Calculated properties

Crystal; System; Method; Remark; Reactive adsorption energy from the gas (negative if exothermic) [eV]
Mo(NMe2)4 adsorbed on amorphous SiO2 with 4.1 F per nm²; coverage 0.69 per nm², reacted: 1 of its N on 1 Si, its Mo on 2 O, inserted into a surface bond, and in the surface 1 Si-O bond opened; rev-vdW-DF2//r2SCAN+rVV10; "not checked against measurements; one small patch, and a learned potential made the glass; the surface is metastable, as it has a lower form; other products may be lower"; -0.72
SOCl2/RuAl(110), clean surface; coverage 1.00 per nm², reacted: split into SO (on Al and Ru) and 2 × Cl (on Al and Ru), 2 S-Cl bonds opened; r2SCAN+rVV10; "this method missed its lab check; other products may be lower"; -6.74
XeF2/InP(110), clean surface; coverage 0.68 per nm², reacted: split into Xe (unbound), F (on P) and F (on In), 2 Xe-F bonds opened; rev-vdW-DF2//r2SCAN+rVV10; "the same calculation in r2SCAN+rVV10 missed its lab check; other products may be lower"; -4.67
HCl on pristine hexagonal wurtzite ZnO(10-10); coverage 0.75 per nm², reacted: split into Cl (on Zn) and H (on O), 1 Cl-H bond opened; r2SCAN+rVV10; not checked against measurements; -2.22
HCl adsorbed on bare β-Si3N4(0001); coverage 0.67 per nm², reacted: split into Cl (on Si) and H (on N), 1 Cl-H bond opened; HSE06-D3//r2SCAN+rVV10; "not checked against measurements; the surface is metastable, as it has a lower form; other products may be lower"; -3.70
F2/m-ZrO2(-111) adsorption system, fluorinated surface with 18.0 fluorine atoms/nm²; coverage 0.75 per nm², reacted: split into 2 × F (on Zr), 1 F-F bond opened; RPBE-D3//r2SCAN+rVV10; "not checked against measurements; the surface is metastable, as it has a lower form; other products may be lower"; -2.16
XeF2 adsorbed on H-terminated Si(110), with one H on each top Si atom; coverage 0.80 per nm², reacted: split into Xe (unbound) and 2 × F (on Si), 2 Xe-F bonds opened; rev-vdW-DF2//r2SCAN+rVV10; "not checked against measurements; other products may be lower"; -5.97
SiMe2(NMe2)2 adsorbed on bare Mo(110); coverage 0.89 per nm², reacted: split into SiC5H15N2 (on Mo) and CH3 (on Mo), 1 Si-C bond opened; vdW-DF2; "the same calculation in r2SCAN+rVV10 missed its lab check; other products may be lower"; -0.56
Si(OEt)4 adsorbed on bare anatase TiO2(101); coverage 0.52 per nm², reacted: split into SiC6H15O3 (on O and Ti) and C2H5O (on Ti), 1 Si-O bond opened; r2SCAN+rVV10; "not checked against measurements; other products may be lower"; -2.26
O2 adsorbed on bare Ge(100), with buckled dimers (p(2×2)); coverage 0.78 per nm², reacted: split into 2 × O (on Ge), 1 O-O bond opened; RPBE-D3//r2SCAN+rVV10; "the same calculation in r2SCAN+rVV10 missed its lab check; other products may be lower"; -4.29
tricarbonyl(1,3-cyclohexadiene)ruthenium adsorbed on bare W(110); coverage 0.88 per nm², reacted: split into RuC8H8O2 (on W) and CO (on W), 1 Ru-C bond opened; r2SCAN+rVV10; "this method missed its lab check; other products may be lower"; -6.06
GeCl4 adsorbed on bare CoSi2(111), ending in a Si-Co-Si trilayer; coverage 0.91 per nm², reacted: split into GeCl3 (on Co and Si) and Cl (on Co and Si), 1 Ge-Cl bond opened; r2SCAN+rVV10; "not checked against measurements; other products may be lower"; -2.44
acetic acid adsorbed on bare rutile SnO2(110); coverage 0.78 per nm², reacted: split into C2H3O2 (on Sn) and H (on O), 1 O-H bond opened; RPBE-D3//r2SCAN+rVV10; "depends on the slab's thickness; other products may be lower"; -2.34
ClF3 adsorbate on hexagonal La2O3(0001) bearing 10.0 OH per nm² from hydroxylation; coverage 0.83 per nm², reacted: split into F2Cl (on La) and F (on La), 1 Cl-F bond opened; HSE06-D3//r2SCAN+rVV10; "not checked against measurements; one of several forms of this termination; the surface is metastable, as it has a lower form; other products may be lower"; -4.93
octafluorocyclobutane adsorbed on bare cubic TaN(100), distorted; coverage 0.65 per nm², reacted: split into C4F6 (on Ta) and 2 × F (on Ta), 2 C-F bonds opened; r2SCAN+rVV10; "this method missed its lab check; the thin slab distorts; the surface is metastable, as it has a lower form"; -5.33
TMSCl adsorbed on the clean Co(0001) surface; coverage 1.19 per nm², reacted: split into SiC2H6 (on Co), CH3 (on Co) and Cl (on Co), 1 Si-C and 1 Si-Cl bonds opened; vdW-DF2; "the same calculation in r2SCAN+rVV10 missed its lab check; other products may be lower"; -0.07
SiH4/RuO2(110), clean surface; coverage 0.85 per nm², reacted: split into SiH2 (on O and Ru), H (on O) and H (on Ru), 2 Si-H bonds opened; r2SCAN+rVV10; "this method missed its lab check; the slab's magnetism is unchecked; the slab's magnetism is probably much exaggerated; other products may be lower"; -3.51
NO adsorbed on the clean Ti(0001) surface; coverage 0.84 per nm², reacted: split into N (on Ti) and O (on Ti), 1 N-O bond opened; r2SCAN+rVV10; "this method missed its lab check; the slab's magnetism is unchecked; the slab's magnetism is probably much exaggerated; other products may be lower"; -10.09
amorphous Al2O3 with 7.2 F per nm², with adsorbed NF3; coverage 0.90 per nm², reacted: split into NO (with O from the surface, unbound) and 3 × F (on Al), 3 F-N bonds opened; rev-vdW-DF2//r2SCAN+rVV10; "not checked against measurements; one small patch, and a learned potential made the glass; the surface is metastable, as it has a lower form; other products may be lower"; -4.46
InMe3 adsorbed on bare Ta(110); coverage 0.81 per nm², reacted: split into InCH3 (on Ta) and 2 × CH3 (on Ta), 2 In-C bonds opened; r2SCAN+rVV10; "this method missed its lab check; other products may be lower"; -4.91
PCl3 adsorbed on hydroxylated monoclinic HfO2(-111), with 2.3 terminal OH and 2.3 bridging OH per nm²; coverage 0.76 per nm², reacted: split into PCl2 (on Hf and O) and Cl (on Hf), 1 P-Cl bond opened; ωB97M-V//r2SCAN+rVV10; "not checked against measurements; other products may be lower"; -2.74
O3/GaAs(110), clean surface; coverage 0.74 per nm², reacted: split into O2 (on As and Ga) and O (on Ga), 1 O-O bond opened; r2SCAN+rVV10; "this method missed its lab check; other products may be lower"; -4.91
HCl on AlN(0001) covered by F at three-quarters of a monolayer, counted per top Al atom; coverage 1.00 per nm², reacted: split into Cl (on Al) and H (on F), 1 Cl-H bond opened; r2SCAN+rVV10; "not checked against measurements; the slab has an unscreened polarization field; other products may be lower"; -1.34
adsorbed HBr on fluorinated bixbyite-phase In2O3(111) with a bridging F density of 3.4 nm⁻²; coverage 0.56 per nm², reacted: split into Br (on In) and H (on O), 1 Br-H bond opened; RPBE-D3//r2SCAN+rVV10; "not checked against measurements; other products may be lower"; -1.63